First-principles data

Within HISS+SOC, Au2SiS3 [Cc, No. 9] (on the lattice of Au2GeS3) is found to have a theoretical minimum direct band gap of 2.739 eV.
RhIrNi2Al4 [Pmm2] was studied in AM05, where its atomic volume equals 12.6 Å³/atom.
Within r2SCAN, CaAl2GaSi [I4mm, No. 107] (on the lattice of BaAl2GaSi) is found to have a lowest zone-centre optic mode frequency (negative when imaginary) of 90.49 cm⁻¹.
YZr2N3 [I4/mmm, No. 139] (+0.5% biaxial strain in the (001) plane) was studied in SevenNet-0 (machine-learned potential), where its lowest zone-centre optic mode frequency (negative when imaginary) equals 125.2 cm⁻¹.
Within LDA, In2Ga2STe3 [P3m1, No. 156] is found to have an atomic volume of 29.4 Å³/atom.
Within PBEsol, PbSnSSe [R3m, No. 160] (+2.4% biaxial strain in the (0001) plane, other dimensions held) (remark: without LO-TO splitting) is found to have a highest phonon wavenumber at q = 0 (without LO–TO splitting) of 212 cm⁻¹.
BaMgSi [Pnma, No. 62] was studied in PET-OMAD-S (machine-learned potential), where its formation energy equals -0.37 eV atom⁻¹.
Mo2Co3Cu [R-3m, No. 166] was studied in HSEsol (remark: doubtful: the cells may be in different spin or electronic states, so their differences needn't come from the stated change), where its atomic volume equals 12.3 Å³/atom.
Within PBEsol, BeCd2ZnS4 [R3m, No. 160] is found to have a lowest zone-centre optic mode frequency (negative when imaginary) of 33.67 cm⁻¹, a mean high-frequency relative permittivity of 6.095, an isotropic average of the lattice thermal conductivity tensor at 300 K of 4.194 W m⁻¹ K⁻¹, a phonon thermal conductivity perpendicular to the c-axis at 300 K of 4.949 W m⁻¹ K⁻¹, a mean phonon thermal conductivity κ_ph at 300 K, excluding phonon-isotope scattering of 4.329 W m⁻¹ K⁻¹ and a direction-averaged n(0) of 2.469.
MgLi2SnTe4 [I-4, No. 82] was studied in PBEsol (remark: without LO-TO splitting), where its highest phonon wavenumber at q = 0 (without LO–TO splitting) equals 331 cm⁻¹.
B33 NiTi (-1.5% biaxial strain in the (001) plane) was studied in MACE-MPA-0 (machine-learned potential), where its elastic strain energy equals 3.152 meV/atom and its average in-plane normal stress (+ tensile, − compressive) equals -2.482 GPa.
LaLuNb2O8 [I-4, No. 82] was studied in HSE06, where its theoretical energy gap equals 5.64 eV.
Sn3Si4C3 [Cm, No. 8] was studied in SG4, where its formation energy equals 0.32 eV atom⁻¹.
Within PBEsol, Zr2Ag3 [P4/nmm] is found to have an atomic volume of 18.7 Å³/atom.
MnPd5 [Cmmm, No. 65] was studied in MACE-MPA-0 (machine-learned potential), where its lowest zone-centre optic mode frequency (negative when imaginary) equals 107.2 cm⁻¹.
ZrAl2Mn3 [P4/mmm, No. 123] was studied in r²SCAN+rVV10, where its magnetization M equals 1.54 Bohr magnetons per atom.
Within r2SCAN, Y2InGaN4 [Amm2] is found to have a static relative permittivity of 12.9.
Pd2InAl [P4/mmm] was studied in PBEsol, where its DOS near E_F (about ±0.2 eV) equals 0.327 states/eV per atom, its Hill shear modulus equals 45.90 GPa, its Young's modulus (Voigt–Reuss–Hill average) equals 124.8 GPa, its elastic modulus C11 equals 189.5 GPa, its elastic modulus C12 equals 132.5 GPa and its elastic modulus C13 equals 125.3 GPa.
AlP (aluminum phosphide) [I4/m, No. 87] (at 1 GPa) was studied in SOGGA, where its atomic volume equals 15.7 Å³/atom.
Within HSE06, HgBeC4N4S4 [I-4, No. 82] is found to have an effective mass of electrons of 2.35 m₀.
luzonite (Cu3AsS4) (+3% uniaxial strain along [100]) was studied in PBEsol, where its DOS near E_F (about ±0.2 eV) equals 0.198 states/eV per atom, its elastic strain energy equals 2.953 meV/atom and its uniaxial stress (tension positive) equals 1.801 GPa.
Within HSE06, Pd2Au8InSn [P-1] is found to have an atomic volume of 17.7 Å³/atom.
HfNbCS [P-6m2] was studied in HISS, where its theoretical energy gap equals 0.00 eV.
Within BEEF-vdW, SrIn2Se4 [I422, No. 97] is found to have an atomic volume of 31.1 Å³/atom.